* zinc-blende GaP (F-43m), Te on P's site next to interstitial H, charge 0, atom: P with 4 Ga at 2.34 to 2.36 Å, 2.9 Å from the defect: r2SCAN ΔSCF (remark: such values missed their lab check, which had only other elements; one k-point can split like atoms by about 0.3 eV) core-level P 2p binding-energy shift (relative to the perfect crystal) -0.18 eV, initial-state part of the P 2p shift (relative to the perfect crystal) -0.17 eV, final-state (screening) part of the P 2p shift (relative to the perfect crystal) -0.01 eV
* zinc-blende InP, defect pair of Sn incorporated on the In sublattice and an In monovacancy, charge -2, atom: P with 3 In at 2.52 to 2.53 Å, 2.2 Å from the defect: r2SCAN ΔSCF (remark: such values missed their lab check, which had only other elements; one k-point can split like atoms by about 0.3 eV) core-level P 2p binding-energy shift (relative to the perfect crystal) -1.05 eV, initial-state part of the P 2p shift (relative to the perfect crystal) -1.01 eV, final-state (screening) part of the P 2p shift (relative to the perfect crystal) -0.04 eV